Relaxed structures from a DFT study of the reaction C8H20NSi* → CH2* + C7H18NSi* at a full inhibitor layer of butyl(dimethylamino)dimethylsilane (bound by SiMe2(nBu)(NMe2) → SiC8H20N* + ½ H2; 2.0 per nm²) on bare Mo(110)

They can include metastable forms and reference structures, such as a clean host or a free molecule. Learned potentials proposed many of the starting structures, and made any amorphous part.

A slab (C24H60Mo88N3Si3), relaxed in r2SCAN+rVV10 with the first 44 atoms held:
178
Lattice="12.9631 0 0 -6.1003 11.8623 0 0 0 30" pbc="T T F"
Mo 6.482 0 6
Mo 9.15 0.539 6
Mo 11.819 1.078 6
Mo 1.525 1.618 6
Mo 4.194 2.157 6
Mo 6.863 2.696 6
Mo 9.532 3.235 6
Mo -0.762 3.774 6
Mo 1.906 4.314 6
Mo 4.575 4.853 6
Mo 7.244 5.392 6
Mo -3.05 5.931 6
Mo -0.381 6.47 6
Mo 2.288 7.01 6
Mo 4.957 7.549 6
Mo 7.625 8.088 6
Mo -2.669 8.627 6
Mo 0 9.166 6
Mo 2.669 9.706 6
Mo 5.338 10.245 6
Mo -4.957 10.784 6
Mo -2.288 11.323 6
Mo 0 0 8.223
Mo 2.669 0.539 8.223
Mo 5.338 1.078 8.223
Mo 8.007 1.618 8.223
Mo 10.676 2.157 8.223
Mo 0.381 2.696 8.223
Mo 3.05 3.235 8.223
Mo 5.719 3.774 8.223
Mo 8.388 4.314 8.223
Mo -1.906 4.853 8.223
Mo 0.763 5.392 8.223
Mo 3.431 5.931 8.223
Mo 6.1 6.47 8.223
Mo 8.769 7.01 8.223
Mo -1.525 7.549 8.223
Mo 1.144 8.088 8.223
Mo 3.813 8.627 8.223
Mo 6.482 9.166 8.223
Mo -3.813 9.706 8.223
Mo -1.144 10.245 8.223
Mo 1.525 10.784 8.223
Mo 4.194 11.323 8.223
Mo 9.54 3.213 10.434
Mo 1.898 4.318 10.448
Mo 2.294 7.017 10.45
Mo 4.935 7.566 10.438
Mo 9.164 0.55 10.462
Mo 11.831 1.075 10.467
Mo 1.522 1.613 10.461
Mo 4.208 2.169 10.462
Mo 6.872 2.695 10.455
Mo -0.787 3.776 10.456
Mo 4.576 4.868 10.461
Mo 7.224 5.381 10.46
Mo 9.909 5.922 10.469
Mo -0.359 6.47 10.454
Mo 7.617 8.079 10.479
Mo -2.673 8.624 10.467
Mo -0.009 9.161 10.474
Mo 2.65 9.699 10.459
Mo 5.352 10.251 10.457
Mo -4.959 10.773 10.468
Mo -2.288 11.326 10.466
Mo 0.372 11.858 10.456
Mo 2.678 0.55 12.603
Mo 5.323 1.063 12.587
Mo 8 1.6 12.581
Mo 0.444 2.679 12.578
Mo 3.069 3.277 12.569
Mo 8.331 4.301 12.56
Mo -1.899 4.86 12.579
Mo 0.777 5.41 12.561
Mo 3.449 5.954 12.57
Mo 6.122 6.427 12.639
Mo 8.722 6.996 12.65
Mo -1.595 7.55 12.59
Mo 3.838 8.638 12.568
Mo 6.508 9.173 12.609
Mo -3.823 9.675 12.621
Mo 1.51 10.792 12.572
Mo 4.221 11.326 12.58
Mo -0.01 0.022 12.669
Mo 10.665 2.134 12.694
Mo 5.644 3.738 12.742
Mo 1.148 8.129 12.726
Mo -1.125 10.23 12.663
C 7.621 5.757 14.375
C -1.859 9.042 14.44
C 0.635 1.204 14.502
H 0.88 2.327 14.543
H 8.307 4.831 14.485
H -2.161 7.927 14.475
H 10.504 4.399 14.938
H 8.259 6.538 14.867
H -2.777 9.477 14.898
H 1.552 0.806 14.98
N 10.896 2.322 15.09
H 3.423 3.105 15.094
N 5.427 3.78 15.113
H -0.736 3.981 15.134
H 5.212 1.691 15.212
H 3.603 4.874 15.177
H 2.102 6.425 15.241
N 1.027 8.227 15.159
H 0.343 6.219 15.279
H 3.115 8.54 15.284
H 4.52 11.166 15.348
H 9.233 1.038 15.41
H 6.877 2.246 15.389
H 8.873 2.766 15.355
C -1.749 3.72 15.448
H 6.534 9.861 15.401
H 2.156 10.018 15.387
C 4.016 3.93 15.527
C 1.172 6.834 15.643
H 4.674 6.984 15.563
Si 12.183 1.185 15.715
C 9.59 2.023 15.712
C 5.848 2.469 15.654
Si 6.419 5.206 15.698
Si -0.531 9.002 15.745
C 2.193 8.971 15.692
H 0.313 11.356 15.901
C 5.241 11.423 16.14
H 4.13 0.012 16.171
C 5.318 6.562 16.336
C 6.145 10.212 16.371
H -1.855 3.897 16.527
H 3.912 3.869 16.621
C -0.223 10.663 16.557
H 5.723 2.436 16.743
H 1.207 6.784 16.74
H -1.417 6.888 16.739
H 5.979 7.363 16.672
H 9.644 2.082 16.811
H 8.39 8.637 16.757
H 2.238 8.907 16.79
H 5.531 9.394 16.763
H -4.929 11.135 16.841
H 9.289 5.498 16.916
H 7.732 3.544 17.004
C -1.563 11.278 16.998
H 4.647 11.612 17.045
C -1.174 7.884 17.118
H 0.323 2.906 17.17
C 7.364 4.553 17.2
H 4.717 6.239 17.19
H -2.316 10.503 17.186
C -0.203 1.962 17.337
C 7.323 10.443 17.309
H 0.412 10.496 17.437
H -2.1 8.3 17.519
H 3.063 1.655 17.748
C 8.539 5.388 17.71
C 8.038 9.148 17.66
H 0.491 1.293 17.847
H -1.031 2.157 18.025
H 6.628 4.436 18.009
H 8.218 6.405 17.956
H -0.477 7.766 17.952
H 5.468 0.979 18.153
H 7.363 8.468 18.186
H 6.977 10.929 18.229
C 4.645 0.266 18.26
H -4.064 9.32 18.309
C 3.349 0.998 18.575
H 2.531 0.289 18.723
H 9.461 3.721 18.702
H -1.748 5.49 18.686
C 9.19 4.758 18.939
H -1.178 11.479 19.099
C -2.544 5.506 19.433
H 3.428 1.606 19.478
H -2.775 6.555 19.635
H 8.443 4.695 19.738
H -2.149 5.066 20.351
